Task: estimate the r2SCAN result for In2LaY in Pmmm.
Answer: average spin moment m_s per La site including the moments it induces 0.30 μ_B

Task: estimate the r2SCAN result for CoRhSi in P4/nmm (remark: With all its spins parallel, the crystal lies 4.2 meV per spin above this order in r2SCAN, which is far more than in the model. So its spins don't follow the model, and none of these values can be relied on).
Answer: average spin moment m_s per Co site including the moments it induces 1.63 μ_B

Q: What does r2SCAN+U give for H6MnO6Sr2 in P2_1/c?
A: The average spin moment m_s per Mn site including the moments it induces is 5 μ_B.

Q: What does r2SCAN+rVV10 give for BaLaNiS3 in Cmcm?
A: The average spin moment m_s per Ni site including the moments it induces is 1 μ_B.